Crystal; Space group; System; Functional; Remark; Result
1T-HfS2; P-3m1; P on S's site, with the pure elements as reservoirs; rev-vdW-DF2 with HSE06 band edges; not checked against measurements; "E_form (EF at midgap) 2.37 eV; stable charge state q at midgap EF -1 e"
GaN; -; magnesium at an interstitial site, with the pure elements as reservoirs; HSE06; "a lower state may be missing; not checked against measurements"; "E_form (EF at midgap) 2.41 eV; stable charge state q at midgap EF 2 e; formation energy (charge +2, Fermi level at VBM) -0.80 eV"
GeSi₃; P-4m2, #115; gold at the germanium position, an ordered alloy, with the pure elements as reservoirs; rev-vdW-DF2 with HSE06 band edges; not checked against measurements; "E_form (EF at midgap) 1.44 eV; stable charge state q at midgap EF 0.00 e"
Al₇BN₈; Cm, #8; ruthenium at the boron position, an ordered alloy, with the pure elements as reservoirs; rev-vdW-DF2 with HSE06 band edges; "not converged with the cell's size; not checked against measurements"; "E_form (EF at midgap) 4.00 eV; stable charge state q at midgap EF 0.00 e"
ZnO; -; arsenic at the zinc position, with the pure elements as reservoirs; r²SCAN with HSE06 band edges; "an unsure finite-size correction; not checked against measurements"; "E_form (EF at midgap) 1.22 eV; stable charge state q at midgap EF 3 e"
HfZrO₄; Cmmm, #65; boron at the zirconium position, with the pure elements as reservoirs; rev-vdW-DF2 with HSE06 band edges; not checked against measurements; "E_form (EF at midgap) 5.58 eV; stable charge state q at midgap EF -1 e"
tetragonal ZrO₂; -; chromium at the zirconium position, with the pure elements as reservoirs; rev-vdW-DF2 with HSE06 band edges; not checked against measurements; "E_form (EF at midgap) 5.74 eV; stable charge state q at midgap EF 0.00 e"
bixbyite In₂O₃; -; sodium at the indium position, on the 24d site with 6 O neighbours at a mean 2.19 Å, with the pure elements as reservoirs; HSE06; not checked against measurements; "E_form (EF at midgap) 3.95 eV; stable charge state q at midgap EF 0.00 e; formation energy (charge +2, Fermi level at VBM) 2.56 eV; formation energy (charge +1, Fermi level at VBM) 2.71 eV; formation energy (charge 0, Fermi level at VBM) 3.95 eV; formation energy (charge -2, Fermi level at VBM) 7.08 eV"
monoclinic As₂Se₃; P2₁/c, #14; zinc at the arsenic position, on the 4e site with 3 Se neighbours at a mean 2.42 Å, with the pure elements as reservoirs; r²SCAN+rVV10 with HSE06 band edges; not checked against measurements; "E_form (EF at midgap) -0.37 eV; stable charge state q at midgap EF -1 e"
anatase TiO₂; I4₁/amd, #141; phosphorus at an interstitial site, with the pure elements as reservoirs; rev-vdW-DF2 with HSE06 band edges; "a lower state may be missing; an unsure finite-size correction; not checked against measurements"; "E_form (EF at midgap) -5.39 eV; stable charge state q at midgap EF 5 e"
beta-Si₃N₄; -; hafnium at the silicon position, with the pure elements as reservoirs; HSE06; "a hybrid suits this metal reservoir poorly; not checked against measurements"; "E_form (EF at midgap) 0.57 eV; stable charge state q at midgap EF 0.00 e; formation energy (charge 0, Fermi level at VBM) 0.57 eV; formation energy (charge -1, Fermi level at VBM) 5.30 eV; formation energy (charge -2, Fermi level at VBM) 10.31 eV; formation energy (charge -4, Fermi level at VBM) 21.36 eV"
alpha-GeTe; R3m; Re on Ge's site, with the pure elements as reservoirs; r²SCAN+rVV10 with HSE06 band edges; not checked against measurements; "E_form (EF at midgap) 2.62 eV; stable charge state q at midgap EF 0.00 e"
InSb; -; germanium at the antimony position, with the pure elements as reservoirs; HSE06; "an unsure finite-size correction; not checked against measurements"; "E_form (EF at midgap) 0.91 eV; stable charge state q at midgap EF -1 e; formation energy (charge -1, Fermi level at VBM) 1.09 eV"
4H-SiC; -; gold at the carbon position, on the 2b site with 4 Si neighbours at a mean 1.88 Å, with the pure elements as reservoirs; rev-vdW-DF2 with HSE06 band edges; "not converged with the cell's size; not checked against measurements"; "E_form (EF at midgap) 6.55 eV; stable charge state q at midgap EF 1 e"
β-Ga₂O₃; C2/m, #12; magnesium at an interstitial site, with the pure elements as reservoirs; rev-vdW-DF2 with HSE06 band edges; "a lower state may be missing; not checked against measurements"; "E_form (EF at midgap) -1.80 eV; stable charge state q at midgap EF 2 e"
cubic SrTiO3; Pm-3m; Na on Sr's site, with the pure elements as reservoirs; rev-vdW-DF2 with HSE06 band edges; not checked against measurements; "E_form (EF at midgap) 3.77 eV; stable charge state q at midgap EF -1 e"
zinc-blende GeSi; -; silver at an interstitial site, with the pure elements as reservoirs; r²SCAN with HSE06 band edges; "a lower state may be missing; not checked against measurements"; "E_form (EF at midgap) 2.49 eV; stable charge state q at midgap EF 1 e"
rutile MgF₂; -; carbon at an interstitial site, with the pure elements as reservoirs; r²SCAN with HSE06 band edges; "a lower state may be missing; not checked against measurements"; "E_form (EF at midgap) 8.38 eV; stable charge state q at midgap EF 0.00 e"
hexagonal CdSe; -; sulfur at the selenium position, with the pure elements as reservoirs; rev-vdW-DF2 with HSE06 band edges; not checked against measurements; "E_form (EF at midgap) -0.17 eV; stable charge state q at midgap EF 0.00 e"
tetragonal perovskite PbTiO₃; -; silicon at the lead position, with the pure elements as reservoirs; rev-vdW-DF2 with HSE06 band edges; not checked against measurements; "E_form (EF at midgap) -1.09 eV; stable charge state q at midgap EF 2 e"
yttrium aluminum garnet (Y₃Al₅O₁₂); -; tungsten at the yttrium position, with the pure elements as reservoirs; HSE06; "a hybrid suits this metal reservoir poorly; not checked against measurements"; "E_form (EF at midgap) 6.90 eV; stable charge state q at midgap EF 1 e; formation energy (charge +3, Fermi level at VBM) -0.70 eV; formation energy (charge +2, Fermi level at VBM) 0.77 eV; formation energy (charge +1, Fermi level at VBM) 3.75 eV; formation energy (charge 0, Fermi level at VBM) 8.44 eV"
2H-MoS₂; -; lanthanum at the molybdenum position, with the pure elements as reservoirs; r²SCAN+rVV10 with HSE06 band edges; "not converged with the cell's size; not checked against measurements"; "E_form (EF at midgap) 2.00 eV; stable charge state q at midgap EF -2 e"
CuAu-ordered GaAlAs₂; P-4m2, #115; zirconium at the gallium position, an ordered alloy, with the pure elements as reservoirs; HSE06; "a hybrid suits this metal reservoir poorly; not checked against measurements"; "E_form (EF at midgap) 0.59 eV; stable charge state q at midgap EF 1 e; formation energy (charge +1, Fermi level at VBM) -0.34 eV; formation energy (charge 0, Fermi level at VBM) 0.87 eV"
beta-MoSi₂; P6₂22, #180; ruthenium at an interstitial site, with the pure elements as reservoirs; rev-vdW-DF2 with HSE06 band edges; "an unsure finite-size correction; a lower state may be missing; not checked against measurements"; "E_form (EF at midgap) 4.63 eV; stable charge state q at midgap EF -2 e"